Simulation summary

Formula  Space group  System  Theory  Remark  Energy of formation for net charge 0 with the electron chemical potential at the VBM [eV]  Energy of formation for net charge -1 with the electron chemical potential at the VBM [eV]  Energy of formation for net charge -2 with the electron chemical potential at the VBM [eV]  Energy of formation for net charge -3 with the electron chemical potential at the VBM [eV]  Energy of formation for net charge -4 with the electron chemical potential at the VBM [eV]
post-perovskite magnesium metagermanate  Cmcm  vacant Ge site, Δμ at the growth limit of lowest defect ΔHf  r2SCAN with HSE06 band edges  further charges may be stable  6.39  8.34  10.37  11.39  13.87